Simulation summary

At the DFT (r2SCAN) level, YZr₂Cu₄Ge₄ [Immm] shows a permittivity at 633 nm (ε1) of 9.4 and a permittivity at 633 nm (ε2) of 22.

According to r2SCAN+rVV10, AcH₂At [P3̄m1] has a distance to the next valence band of 0.00 eV.

According to r2SCAN+rVV10 shifted to the HSE06 gap, C₁₇H₁₅N₂O₃P [P1̄] has a refractive index at 589 nm (at 36° from c) of 1.69, a refractive index at 589 nm (at 8° from a) of 1.89 and a refractive index at 589 nm (at 45° from b) of 1.93.

At the DFT (r2SCAN) level, NaScNb(PO₄)₃ [R3c] shows a quadrupole coupling size (Sc) of 3.08 MHz, a highest NQR line (Sc) of 0.660 MHz, a field gradient Vzz (Nb) of -1.97 ×10²¹ V/m², a field gradient's asymmetry (Nb) of 0.00, a quadrupole coupling size (Nb) of 15.3 MHz and a highest NQR line (Nb) of 2.55 MHz.

At the r2SCAN+rVV10 level, Sn₅Sb₄Te [Immm] shows an elastic constant (C11) of 95.9 GPa, an elastic constant (C12) of 16.5 GPa, an elastic constant (C13) of 59.3 GPa, an elastic constant (C22) of 143 GPa, an elastic constant (C23) of 20.5 GPa and an elastic constant (C33) of 93.3 GPa.

According to r2SCAN+U, CsCuPdF₅ [Imma] has a calculated least direct gap of 0.78 eV.

At the DFT (r2SCAN) level, IrIn₅ [I4/mcm] shows a resistivity times mean free path along worst axis of 26.6 ×10⁻¹⁶ Ω m².

At the DFT (r2SCAN) level, HfZrRh [I4mm] shows a reflectance (450 nm) of 53 %, a reflectance (550 nm) of 59 %, a reflectance (633 nm) of 57 % and a reflectance (650 nm) of 56 %.

According to DFT (r2SCAN), AgV₂AsO₈ [P3̄m1] has an electrons per atom (filled shells, Ag 4d) of 9.9, a band centre from the valence band top (filled shells, Ag 4d) of -0.79 eV, an electrons per atom (filled shells, V 3d) of 3.0, a band centre from the valence band top (filled shells, V 3d) of -3.85 eV, an electrons per atom (filled shells, As 4s) of 0.5 and a band centre from the valence band top (filled shells, As 4s) of -10.38 eV.

At the DFT (r2SCAN) level, La2Zn3Sn [Fmmm] shows a net spin moment (with spin-orbit coupling) of 0.81 μB per formula unit.

At the DFT (r2SCAN) level, Ba₇Ge(BO₃)₆ [R3̄] shows a mean electron mass of 0.65 electron masses.

According to DFT (r2SCAN), Y₂Ru₂Zn₃ [C2/m] has a nearest neighbours (Ru–Ru) of 2.37 Å, a nearest neighbours (Ru–Zn) of 2.45 Å and a nearest neighbours (Y–Ru) of 3.00 Å.

At the DFT (r2SCAN) level, Cu₃CrS₄ [P4̄3m] shows a shear modulus of 22.8 GPa, a Young's modulus of 58.7 GPa, a Poisson ratio of 0.28, a density of 3.95 g/cm³, a hydrostatic bulk modulus of 45.4 GPa and a universal anisotropy index of 0.33.

At the DFT (r2SCAN) level, ScHfSnC [P3̄m1] shows a states at the Fermi level per eV per atom of its element (Sc 3d) of 0.86, a states at the Fermi level per eV per atom of its element (Hf 5d) of 0.44, a states at the Fermi level per eV per atom of its element (Sn 5s) of 0.023, a states at the Fermi level per eV per atom of its element (Sn 5p) of 0.23 and a states at the Fermi level per eV per atom of its element (C 2p) of 0.036.

At the DFT (r2SCAN) level, CaPdCuSi₂ [I4̄m2] shows a states at the Fermi level per eV per atom of its element (Ca 3d) of 0.38, a states at the Fermi level per eV per atom of its element (Pd 4d) of 0.31, a states at the Fermi level per eV per atom of its element (Cu 3d) of 0.16 and a states at the Fermi level per eV per atom of its element (Si 3p) of 0.46.

According to r2SCAN+rVV10, Hf₂NbTe₂ [I4/mmm] has a mean Bader charge (Hf) of 1.04 e, a mean Bader charge (Nb) of -0.08 e and a mean Bader charge (Te) of -1.00 e.

At the DFT (r2SCAN) level, LaMg₁₅ [P6̄m2] shows a bulk modulus of 37 GPa.

According to r2SCAN+U, La₂NiAlO₆ [C2/m] has a Curie temperature of 23 K, a mean field temperature of 29 K, a Curie Weiss temperature of 29 K, a magnon bandwidth of 22 meV, a spin wave stiffness of 73 meV Å² and an exchange stiffness of 0.26 pJ/m.

According to DFT (r2SCAN), NiPtGe [P4/nmm] has a calculated band gap with spin-orbit coupling of 0.00 eV.

According to DFT (r2SCAN), YPt₂Zn₃ [P6/mmm] has a plasma frequency of 6.25 eV, a rms Fermi velocity of 7.57 ×10⁵ m/s, a resistivity times mean free path of 10.3 ×10⁻¹⁶ Ω m², a lowest plasma frequency of 5.14 eV, a highest plasma frequency of 8.01 eV and a resistivity times mean free path along best axis of 6.92 ×10⁻¹⁶ Ω m².

According to r2SCAN+U shifted to the HSE06 gap, CaVAs₂O₇ [P2₁/c] has a refractive index at 589 nm (at 7° from a) of 1.84, a refractive index at 589 nm (along b) of 1.90 and a refractive index at 589 nm (nearly perpendicular to the ab plane) of 1.91.

At the r2SCAN+rVV10 level, C5H9NO6P2S [P-1] shows a mean Bader charge (C) of -0.12 e, a mean Bader charge (H) of 0.36 e, a mean Bader charge (P) of 3.66 e, a mean Bader charge (O) of -1.51 e, a mean Bader charge (N) of -1.37 e and a mean Bader charge (S) of 0.48 e.

At the DFT (r2SCAN) level, Nb₃WMn₄ [Pmmm] shows a field gradient Vzz (W) of -2.44 ×10²¹ V/m² and a field gradient's asymmetry (W) of 0.08.

According to DFT (r2SCAN), ScPt₉In₂ [P4/mmm] has a states at Fermi level with spin-orbit coupling of 0.68 per eV per atom.

At the DFT (r2SCAN) level, L12 zirconium trialuminide [Pm3̄m] shows a mean Bader charge (Zr) of 0.80 e and a mean Bader charge (Al) of -0.27 e.

According to r2SCAN+rVV10, C₁₂H₂₀MgN₂ [P1̄] has an electrons per atom (filled shells, N 2p) of 3.7, a band centre from the valence band top (filled shells, N 2p) of -5.33 eV, an electrons per atom (filled shells, H 1s) of 0.7, a band centre from the valence band top (filled shells, H 1s) of -5.76 eV, an electrons per atom (filled shells, C 2p) of 2.9 and a band centre from the valence band top (filled shells, C 2p) of -5.50 eV.

At the DFT (r2SCAN) level, CeCr₆S₈ [R3̄] shows a field gradient Vzz (Cr) of -2.47 ×10²¹ V/m², a field gradient's asymmetry (Cr) of 0.23, a quadrupole coupling size (Cr) of 8.96 MHz and a highest NQR line (Cr) of 4.52 MHz.

At the DFT (r2SCAN) level, AgCu₃Ta₄O₁₂ [Im3̄] shows a mean electron mass of 0.60 electron masses.

According to DFT (r2SCAN), RbFeCrS₃ [P2₁/m] has a resistivity times mean free path along worst axis of 583 ×10⁻¹⁶ Ω m² and a spin polarisation of current of -100 %.

At the DFT (r2SCAN) level, Rh₃Pt₄Zn₂ [C2/m] shows an elastic constant (C11) of 341 GPa, an elastic constant (C12) of 188 GPa, an elastic constant (C13) of 152 GPa, an elastic constant (C22) of 314 GPa, an elastic constant (C23) of 199 GPa and an elastic constant (C33) of 338 GPa.

At the DFT (r2SCAN) level, Ba2Ga2Ge2P [C2/m] shows a colour CIELAB (L*) of 75, a colour CIELAB (a*) of 1, a colour CIELAB (b*) of 2 and a colour CIELAB (C*) of 2.

According to DFT (r2SCAN), K2NiF4-type Rb₂MgF₄ [I4/mmm] has a distance to the next valence band of 0.00 eV.